formula, space group, functional, calculated energy gap [eV]
K2Sn2O3, I213, DFT-HSE06, 1.86